Simulation summary

Co3FePd3 (space group Imm2), (010)-oriented surface, 3.5 Å film by HSE06 hybrid DFT → net moment 1.52 μB per atom
Mn12Si3Ge (space group Pm-3m) by AM05 (remark: doubtful) → net moment 0.26 μB per atom
Ni2PdPt (space group R3m), (11-20)-oriented surface, 5.3 Å film by DFT (PBEsol) → net moment 0.56 μB per atom
CoPd, (0001) film, about 8 Å thick ({111} on the underlying cubic axes), with Ag for the outermost Pd by r2SCAN meta-GGA → net moment 0.90 μB per atom